DFT results

According to DFT-LDA, ordered PtGe0.5Si0.5 (P21/m, monoclinic) has a mean density of states in a window of roughly ±0.2 eV centred on EF of 0.249 states/eV per atom.

At the r2SCAN meta-GGA level, the (001) surface of IrO2 (Pa-3) (7.3 Å film) shows a mean density of states in a window of roughly ±0.2 eV centred on EF of 0.694 states/eV per atom.

At the DFT-LDA level, SnTaSe4 (P2/m, monoclinic) shows a mean density of states in a window of roughly ±0.2 eV centred on EF of 0.435 states/eV per atom.

According to DFT-LDA, BeGeAs2 (R3m, rhombohedral) has a mean density of states in a window of roughly ±0.2 eV centred on EF of 0.046 states/eV per atom.

According to DFT (PBE), Al4AgCo (R-3m, rhombohedral) has a mean density of states in a window of roughly ±0.2 eV centred on EF of 0.506 states/eV per atom, a G_VRH of 33.00 GPa, a Hill-averaged Young's modulus of 88.60 GPa, an elastic constant C11 of 141.8 GPa, an elastic constant C12 of 69.57 GPa and an elastic constant C13 of 74.79 GPa.

At the optB88-vdW level, the (001) surface plane of AlRu (P213, cubic) (4.8 Å film) shows a mean density of states in a window of roughly ±0.2 eV centred on EF of 1.239 states/eV per atom.

At the r2SCAN+D3(BJ)-ATM level, the (001) surface plane of VO2(B) (C2/m, monoclinic) (12.3 Å film) shows a mean density of states in a window of roughly ±0.2 eV centred on EF of 0.333 states/eV per atom, a degree of spin polarisation around EF of 100 % and a maximum atom-resolved spin moment of 1.044 Bohr magnetons.

According to DFT-LDA, the (11-20) surface of ZnSnN2 (P-6m2) (3.6 Å film) has a mean density of states in a window of roughly ±0.2 eV centred on EF of 0.205 states/eV per atom.

At the SCAN level, a (001)-oriented film of LaSe (about 9 Å thick, with Lu for the outermost La) shows a mean density of states in a window of roughly ±0.2 eV centred on EF of 0.396 states/eV per atom.

According to DFT (PBEsol), the (001) surface plane of Co2Fe (I4/mmm, tetragonal) (21.3 Å film) has a mean density of states in a window of roughly ±0.2 eV centred on EF of 1.030 states/eV per atom, a degree of spin polarisation around EF of -63.25 % and a maximum atom-resolved spin moment of 2.549 Bohr magnetons.

According to DFT (PBE), the (100) surface plane of ReTa (Cmmm, orthorhombic) (6.3 Å film) has a mean density of states in a window of roughly ±0.2 eV centred on EF of 0.819 states/eV per atom.

According to DFT (PBEsol), dhcp Co (P63/mmc, hexagonal) has a mean density of states in a window of roughly ±0.2 eV centred on EF of 0.885 states/eV per atom, an average vF of 3.274 10⁵ m/s, a degree of spin polarisation around EF of -63.51 % and a maximum atom-resolved spin moment of 1.679 Bohr magnetons. In experiments on Co (phase not stated), the ordered moment is 1.71 μB (for Co, net of 3d and 4s parts, neutron diffraction).

At the DFT (PBE) level, the (001) surface plane of FeB-type TiSi (Pnma, orthorhombic) (9.9 Å film) shows a mean density of states in a window of roughly ±0.2 eV centred on EF of 0.841 states/eV per atom.

At the r2SCAN meta-GGA level, the (010) surface plane of NiPdGe2 (Pmc21, orthorhombic) (6.0 Å film) shows a mean density of states in a window of roughly ±0.2 eV centred on EF of 0.573 states/eV per atom.

At the DFT (PBEsol) level, the (11-20) surface plane of AlSrGe (P-6m2, hexagonal) (8.6 Å film) shows a mean density of states in a window of roughly ±0.2 eV centred on EF of 0.541 states/eV per atom.

According to DFT-LDA, InAgS2 (P3m1, trigonal) has a mean density of states in a window of roughly ±0.2 eV centred on EF of 0.193 states/eV per atom.